Calculated properties

[r2SCAN+rVV10] Mn2MgP2O8F2 in P1, neutral magnesium antisite on the manganese site (site 1 of 2), 30-atom cell, from the pure elements (remark: doubtful: it includes the strain energy of another functional's geometry): formation energy = -1.7 eV
[MACE-MPA-0 (machine-learned potential)] Sc2Co6B in Fm-3m, neutral B-on-Co antisite, 36-atom cell, from the pure elements: formation energy = -0.3 eV
[MACE-MPA-0 (machine-learned potential)] NpCuPO in P4/nmm, neutral Np vacancy, 32-atom cell, from the pure elements: formation energy = 4.7 eV
[vdW-DF-cx] BiInTi6 in Amm2, neutral titanium antisite on the indium site, 32-atom cell, from the pure elements (remark: doubtful: it includes the strain energy of another functional's geometry): formation energy = 0.8 eV
[HSE06] Al4Ba7Ge9 in Fmm2, neutral vacant germanium site (site 3 of 5), 40-atom cell, from the pure elements (remark: doubtful: it includes the strain energy of another functional's geometry): formation energy = 1.7 eV
[PBEsol] Zr6N2O in Pnnm, neutral interstitial boron atom, 36-atom cell, from the pure elements: formation energy = -0.6 eV
[r2SCAN+rVV10] MnZn3La2Ge4 in P-4m2, neutral interstitial hydrogen atom, 30-atom cell, from the pure elements (remark: doubtful: it includes the strain energy of another functional's geometry): formation energy = 0.4 eV
[SevenNet-l3i5 (machine-learned potential)] NiAg2Cu5 in Pmmm, neutral Ni vacancy, 32-atom cell, from the pure elements: formation energy = 1.0 eV
[WC] 3R-lithium titanium disulfide, neutral lithium antisite on the titanium site, 52-atom cell, from the pure elements (remark: doubtful: it includes the strain energy of another functional's geometry): formation energy = 0.9 eV
[PBEsol] SnCoAc2O6 in C2/m, neutral vacant actinium site, 30-atom cell, from the pure elements (remark: not the ground state): formation energy = 7.6 eV
[LDA] NbTi5C6 in P2/m, neutral C vacancy (site 1 of 4), 24-atom cell, from the pure elements (remark: doubtful: it includes the strain energy of another functional's geometry): formation energy = 1.2 eV
[HSE06] GaBP2 in P-4m2, neutral Kr interstitial, 32-atom cell, from the pure elements (remark: doubtful: it includes the strain energy of another functional's geometry): formation energy = 7.8 eV
[SevenNet-l3i5 (machine-learned potential)] Zn2MgO3 in Pmn21, neutral zinc antisite on the magnesium site, 48-atom cell, from the pure elements: formation energy = 2.3 eV
[HSE06] ordered Ta0.4375Nb0.5625 in Pm-3m, neutral vacant tantalum site (site 2 of 3), 32-atom cell, Nb-rich (remark: doubtful: it includes the strain energy of another functional's geometry): formation energy = 2.3 eV
[LDA] ScIr2NiB in P4/mmm, neutral Sc vacancy, 30-atom cell, from the pure elements (remark: doubtful: it includes the strain energy of another functional's geometry): formation energy = 6.4 eV
[LDA] In6ZnBa in P4/mmm, neutral vacant barium site, 32-atom cell, from the pure elements (remark: doubtful: it includes the strain energy of another functional's geometry): formation energy = 3.2 eV